Simulation summary

We ran Boltzmann equation in r2SCAN on Be2NiO3 in Cmc21 and found that its off-diagonal fraction κ_OD/κ_L at 300 K (BTE, r2SCAN) is 2.74 % and its mean ratio of phonon line width to phonon frequency at 300 K (DFT-BTE, r2SCAN) is 1.29 %.
When AgMgBe2AlTe5 in P1 is calculated with DD-RSH-CAM with spin-orbit coupling, the offset of the lowest direct gap above the band gap calculated with DD-RSH-CAM is 0.39 eV.